formula & symmetry & case & theory & remark & result \\
\hline
(010)-oriented ZrTiNiSi$_3$ surface & Amm2 & 3.7 Å film & PBEsol & - & density of states within about 0.2 eV of the Fermi energy 1.108 states/eV per atom \\
HfGeSi4N8 & P1 & - & LAK & doubtful: it includes the strain energy of another functional's geometry & mixing energy relative to GeSi$_2$N$_4$ and HfSi$_2$N$_4$ in the Cc structure 60.52 meV/atom \\
Bi$_3$TeSe$_2$ & P3m1 & neutral selenium-on-bismuth antisite (Se$_\text{Bi}$) (site 6 of 6), 36-atom cell & rev-vdW-DF2 & - & average nearest-neighbor outward relaxation at the defect site 0.054 Å; largest displacement magnitude among host-lattice atoms 0.117 Å \\
(110)-oriented zinc-blende Si$_{0.5}$Ge$_{0.5}$ surface & F$\bar{4}$3m & 15.8 Å film, hydrogen-capped & LDA & doubtful: it includes the strain energy of another functional's geometry & excess energy per unit surface area vs. the bulk and free H$_2$ molecules 0.204 J/m^2 \\